Cu3AlO6 in P2/m was studied in DFT (r2SCAN) (remark: the magnetic order is undecided), where its magnetization M equals 0.0 μ_B/atom. BaZnO in P4/mmm was studied in DFT (r2SCAN), where its magnetization M equals 0.0 μ_B/atom. Mo3O5 in P-1 was studied in hybrid DFT (HSE06), where its magnetization M equals 0.0 μ_B/atom. MoAu5P4 in Cmc2_1 was studied in r2SCAN+rVV10, where its magnetization M equals 0.0 μ_B/atom. V2Mn2Fe2Si5 in Ibam was studied in DFT (r2SCAN), where its magnetization M equals 0.0 μ_B/atom. Ca2InSn2 in P4/mnc was studied in DFT (r2SCAN), where its magnetization M equals 0.0 μ_B/atom. Bi2CrS4 in C2/m was studied in r2SCAN+rVV10 (remark: the magnetic order is undecided), where its magnetization M equals 0.6 μ_B/atom. CsTiF3 in Cmcm was studied in DFT (r2SCAN), where its magnetization M equals 0.0 μ_B/atom. Within r2SCAN+rVV10, HgNiSe2 in P-3m1 is found to have a magnetization M of 0.0 μ_B/atom. Within r2SCAN+U, TiW2O6 in P-421m is found to have a magnetization M of 0.0 μ_B/atom. Within hybrid DFT (HSE06), chalcopyrite MgSiN2 in I-42d is found to have a magnetization M of 0.0 μ_B/atom. Fe4C in I4/mmm was studied in DFT (r2SCAN), where its magnetization M equals 2.1 μ_B/atom. AlSbSiO6 in P2_12_12_1 was studied in r2SCAN+rVV10, where its magnetization M equals 0.0 μ_B/atom. CaYMn2O6 in Pmc2_1 was studied in DFT (r2SCAN), where its magnetization M equals 0.7 μ_B/atom. Ba2MgIrO6 in R-3m was studied in DFT (r2SCAN), where its magnetization M equals 0.0 μ_B/atom. YSe2F in P21 was studied in r2SCAN+rVV10, where its magnetization M equals 0.0 μ_B/atom. MgMo2O4 in Fd-3m was studied in DFT (r2SCAN), where its magnetization M equals 0.0 μ_B/atom. VRhGa2 in R-3m was studied in DFT (r2SCAN), where its magnetization M equals 0.0 μ_B/atom. Ba3Al2N4 in Pnma was studied in DFT (r2SCAN), where its magnetization M equals 0.0 μ_B/atom. Within r2SCAN+rVV10, B2TeS2 in P-1 is found to have a magnetization M of 0.0 μ_B/atom. Within DFT (r2SCAN), SrHI in P4/nmm is found to have a magnetization M of 0.0 μ_B/atom. Within DFT (r2SCAN), Cr2Ga3Si in P4mm is found to have a magnetization M of 0.0 μ_B/atom. CrRuTe3 in P2_1/m was studied in r2SCAN+rVV10 (remark: the magnetic order is undecided), where its magnetization M equals 0.7 μ_B/atom. Within DFT (r2SCAN), ThFeCo4 in P-6m2 is found to have a magnetization M of 1.4 μ_B/atom. CsTe3I in P-1 was studied in DFT (r2SCAN), where its magnetization M equals 0.0 μ_B/atom. B2 CoAl in Pm-3m was studied in DFT (r2SCAN), where its magnetization M equals 0.0 μ_B/atom. Within DFT (r2SCAN), Ca3Al2Si3O12 in Ia-3d is found to have a magnetization M of 0.0 μ_B/atom. Within r2SCAN+rVV10, CoMo3Te4 in P-1 is found to have a magnetization M of 0.0 μ_B/atom. Within DFT (r2SCAN), Co4GaGe3 in R3 is found to have a magnetization M of 0.4 μ_B/atom. AgCuSe3 in C2/c was studied in DFT (r2SCAN), where its magnetization M equals 0.0 μ_B/atom. ordered Cd0.75Zn0.25Te in P-43m was studied in r2SCAN+rVV10, where its magnetization M equals 0.0 μ_B/atom. Within r2SCAN+U, Cr16O23 in C2 is found to have a magnetization M of 0.0 μ_B/atom.